Simulation summary

We ran DFT-HSE06 on Ca2AuO2Cl (space group R-3m) and found that its calculated least direct gap is 4.03 eV, its calculated band gap with spin-orbit coupling is 3.71 eV and its calculated least direct gap with spin-orbit coupling is 3.71 eV.
When ordered Rb1.5Li0.5PaTe3 (space group C2/m) is calculated with r2SCAN+rVV10, the calculated least direct gap is 0.92 eV and the calculated band gap with spin-orbit coupling is 0.70 eV.
We ran r2SCAN+U on Mg2CrV3O8 (space group R-3) and found that its calculated least direct gap is 1.37 eV.
When SrCoRuO6 (space group P312) is calculated with DFT-HSE06, the calculated least direct gap is 1.46 eV.
We ran DFT-r2SCAN on BaSr2F8 (space group Cm) and found that its calculated least direct gap is 1.36 eV.
We ran DFT-HSE06 on Cs2SrMnBr6 (space group P-3m1) and found that its calculated least direct gap is 4.63 eV.
When AuAsSe (space group P21/c) is calculated with DFT-HSE06, the calculated least direct gap is 1.22 eV, the calculated band gap with spin-orbit coupling is 0.98 eV and the calculated least direct gap with spin-orbit coupling is 1.23 eV.
We ran DFT-HSE06 on CsLaS2 (space group R-3m) and found that its calculated least direct gap is 3.53 eV and its calculated band gap with spin-orbit coupling is 3.27 eV.